Calculated properties

bare TiC(100) slab, reaction Ru(tmm)(CO)3 → Ru(tmm)(CO)2* + CO* (Ru(tmm)(CO)3 = tricarbonyl(trimethylenemethane)ruthenium) at a full inhibitor layer of butanethiol (bound by BuSH → C4H9S* + H*; 2.5 per nm²), less one molecule per cell,, 1.21 nm² supercell by r²SCAN+rVV10 -> Bader charge on the reacting Ti atom in the transition state 1.76 e, Bader charge on the reacting Ru atom in the transition state 0.70 e
bare TiN(100) slab, reaction 2 PC6H6O3* → PC6H6O2* + PC6H5O3* + HO* at a full inhibitor layer of phenylphosphonic acid (bound by PhPO3H2 → PC6H6O3* + ½ H2; 4.5 per nm²), 1.78 nm² supercell by r²SCAN+rVV10 (remark: other bonds change too) -> Bader charge on the reacting Ti atom in the transition state 2.05 e, Bader charge on the reacting P atom in the transition state 1.99 e, Bader charge on the reacting O atom in the transition state -1.07 e
clean C54-TiSi2(001), reaction MoCl5 → MoCl4* + Cl* at a full inhibitor layer of ethanol (bound by EtOH → C2H5O* + H*; 5.1 per nm²), 1.57 nm² supercell by r²SCAN+rVV10 (remark: the inhibitors move aside, over an unknown barrier; the slab has a lower form) -> Bader charge on the reacting Ti atom in the transition state 1.49 e, Bader charge on the reacting Si atom in the transition state -0.47 e, Bader charge on the reacting Mo atom in the transition state 1.26 e, Bader charge on the reacting Cl atom in the transition state -0.59 e